Calculated properties

Crystal & Space group & Case & Theory & Remark & Result & measured \\
\hline
LiOs2CuO6 & R32 & - & PBE & - & mean atomic volume 10.4 Å³ per atom & - \\
SrCd$_4$La & F$\bar{4}$3m & - & PBEsol & - & DOS near E$_F$ (about ±0.2 eV) 0.551 states/eV per atom & - \\
Cu$_2$ZrP$_2$ & P$\bar{3}$m1 & -0.8% biaxial strain parallel to (0001) & PBEsol & - & DOS near E$_F$ (about ±0.2 eV) 0.148 states/eV per atom; strain energy 1.853 meV/atom; mean in-plane stress σ$_∥$ (positive = tensile) -2.269 GPa & - \\
Ga$_2$AlAs$_3$ & Imm2 & +0.8% strain applied along the [010] axis & PBE & - & electron effective mass m* 0.04 m_e & - \\
WMo$_5$N$_6$ & P$\bar{3}$m1 & - & PBE & - & mean atomic volume 10.1 Å³ per atom & - \\
VPt2Ni & P21/m & - & PBE & - & formation energy -0.39 eV/atom & - \\
CdZn$_2$O$_3$ & P3m1 & - & PBE & - & mean atomic volume 13.7 Å³ per atom & - \\
skutterudite-type NiSb$_3$ & - & -1.5% biaxial strain parallel to (110) & PBE & - & ρ 7.225 g/cm3; nearest-neighbor distance averaged over all atoms 2.567 Å; shortest bond length from Ni to its first coordination sphere 2.559 Å; longest Ni–X distance (X = first-shell neighbor) 2.594 Å; lattice strain perpendicular to the (110) planes 1.348 % & - \\
ZrTi3NbN5 & I4mm & +1.5% biaxial strain in the (001) plane & PBE & - & mean atomic volume 10.7 Å³ per atom & - \\
TiO2-II & Pbcn & -0.8% uniaxial strain along [001] & GFN1-xTB (tight binding) & doubtful & electron effective mass m* 4.50 m_e & unstrained TiO2 (anatase, I41/amd): electron mass = 1 m_e (single crystal) \\
ZrTaN$_2$ & P$\bar{6}$m2 & - & PBE & - & DOS near E$_F$ (about ±0.2 eV) 0.375 states/eV per atom; average electron speed at the Fermi level 4.410 10⁵ m/s; shear modulus (VRH average) 163.6 GPa; Young's modulus E in the Hill approximation 412.4 GPa; elastic stiffness constant C$_{11}$ 536.9 GPa; elastic stiffness constant C$_{12}$ 173.6 GPa & - \\
Ba$_2$MnVO$_6$ & Pmm2 & - & HSE06 & - & magnetization M 0.33 μ_B/atom & - \\